Calculated properties

compound; system; theory; remark; result
gaseous BH2(PH3); name: dihydrido(phosphine)boron; B2GP-PLYP-D3(BJ)//ωB97X-D3(BJ); not checked against measurements; "first vertical ionization energy 6.83 eV; adiabatic ionisation energy 6.57 eV; adiabatic electron affinity (AEA) for forming the rearranged anion 2.81 eV; VDE (rearranged anion) 3.25 eV"
interstitial O in amorphous InGaZnO4 (cooled at 270 K/ps); at a site where it rests at charge 0 as a peroxide ion, with O bonded to Zn at 1.91 Å, Zn at 1.98 Å, and O bonded to Ga at 1.91 Å, Zn at 2.16 Å; HSE06 (relaxed in HSE06); "a learned potential made the glass; not checked against measurements, and a related check on crystals missed; one site in one model"; U_eff -0.78 eV
first intermediate in the aqueous cleavage of the Ge-O bond of Ge(OH)2F-OGe(OH)3 (a cluster model of GeO2) by H2O2 (keeping its O-O bond); "3 further explicit waters, etchant at 1 mol/L, associative path; at this point: adduct"; ωB97M-V/SMD//B3LYP-D4; -; "Wiberg bond index (WBI) for the Ge-O bond to the departing group 0.68; IAO net charge q(Ge) of the central atom 1.76 e; IAO atomic charge on the departing O atom -0.94 e"
methylated amorphous SiO2 (a model of SiOCH), with 2.8 Si-CH3 and 1.4 OH per nm²; "reaction C8H18O3P* + H2 → OctPO3H2 + H* at a full inhibitor layer of octylphosphonic acid (bound by OctPO3H2 + OH* → PC8H18O3* + H2O; 0.7 per nm²), 1.45 nm² cell, gas at 10 Pa"; transition-state theory on r2SCAN+rVV10; "this method missed its lab check on layers' densities and losses; crowded by its periodic images; one patch of a glass that a learned potential made; the slab may have a lower form"; "log10 of the net turnover frequency in s⁻¹ at 150 °C, neglecting competing reactions -14.8; log10 of the net turnover frequency in s⁻¹ at 250 °C, neglecting competing reactions -11.5; log10 of the net turnover frequency in s⁻¹ at 350 °C, neglecting competing reactions -9.2; log10 of the net turnover frequency in s⁻¹ at 450 °C, neglecting competing reactions -7.5"
O_i defect in amorphous Ga-Zn oxide, cation ratio Ga:Zn = 1:2; peroxide site, distances for charge 0: r(Zn–O_a) = 1.92, 2.08 Å, r(Ga–O_b) = 1.88 Å, r(Zn–O_b) = 2.03 Å, EC − EF = 0, ref. ½O2; HISS; "a learned potential made the glass; not checked against measurements, and a related check on crystals missed; one site in one model"; charged-state formation energy (q = 0) 0.75 eV
SiH3(NiPr2) adsorbed on bare monoclinic HfO2(-111); coverage 0.76 per nm², reacted: split into SiC6H16N (on O) and H (on Hf), 1 Si-H bond opened; HSE06-D3//r2SCAN+rVV10; "not checked against measurements; other products may be lower"; adsorption energy with surface reaction, referenced to the gas-phase molecule (exothermic negative) -2.02 eV
reaction RuCp(CO)* → Ru(Cp)* + CO* on Ru(10-15); -; harmonic transition-state theory on RPBE//rev-vdW-DF2; -; "log10 of the forward rate coefficient in s⁻¹ at 200 °C 10.5; log10 of the forward rate coefficient in s⁻¹ at 300 °C 11.0; log10 of the forward rate coefficient in s⁻¹ at 400 °C 11.3; log10 kb (s⁻¹ per site, unit coverages) at 300 °C 11.8"
free-standing (100) slab of tetragonal (P42/nmc) Hf0.5Zr0.5O2 with 8 cation layers; indexed with a = 3.6 Å, b = 3.6 Å, c = 5.2 Å, alternating Hf/Zr planes, (2×1) surface cell, unpassivated; r2SCAN on r2SCAN+rVV10 geometries; not checked against measurements; parent-crystal ΔE vs. bulk monoclinic (P21/c) 113.7 meV per cation